Simulation summary

1. amorphous Al2O3 with 7.2 OH per nm², surface Al atom (bonded to 4 O; 3.4 Å below the adsorbate-free surface's top heavy atom) beside intact adsorbed MoF6, coverage 0.90 per nm²: HSE06 ΔSCF on r²SCAN+rVV10 geometries (remark: its lab check passed, but had no case like this; one small patch, and a learned potential made the glass; the surface is metastable, as it has a lower form; includes a rearrangement of the slab; its calibration, in a metal, may not carry over; at best metastable, as a reacted form is lower; a bond of the surface opens) Al 2p3/2 binding energy (referenced to the vacuum level of the adsorbate-free surface, calibrated to one measured line) 79.94 eV
2. pristine RuAl (110) facet, surface Al atom (bonded to 6 Ru and 2 Al, and to O of the adsorbate; 0.1 Å above the adsorbate-free surface's top heavy atom) beside intact adsorbed acetic acid, adsorption density 1.00 nm⁻²: RPBE ΔSCF on r²SCAN+rVV10 geometries (remark: its lab check passed, but had no case like this; its calibration, in a metal, may not carry over) Al 2p3/2 BE (vs. E_F, one-point calibration to experiment) 72.37 eV